First-principles data

1. zinc-blende CdS (F-43m), +0.75% isotropic strain within the (110) plane: PBEsol (remark: doubtful) average high-frequency dielectric constant 6.503, long-wavelength refractive index n$_{∞}$ averaged over polarisation directions 2.550 [experiment: unstrained CdS (hawleyite, F-43m): refractive index = 2.5 (at 589 nm); unstrained CdS (zincblende, F-43m): electronic permittivity = 5.27]
2. α-quartz GeO$_{2}$, -2% isotropic strain within the (10-10) plane: PBE (remark: doubtful) m$_{h}$* (harmonic average over directions) 5.210 m_e
3. Fe$_{2}$Ni$_{8}$PdPt (Pm), uniaxial [001] strain of -4.5%, laterally clamped: PBE total magnetic moment per atom 0.94 Bohr magnetons per atom
4. CoMo$_{2}$ (Fm-3m), at 2.5 gigapascals: PBE (remark: not the ground state) a-axis lattice constant 5.712 Å, mass density 8.939 g/cc, mean NN distance 2.473 Å, smallest first-neighbour distance of cobalt 2.473 Å, maximum distance from Co to its first-shell neighbors 2.473 Å, relative change in volume ΔV/V$_{0}$ -1.217 %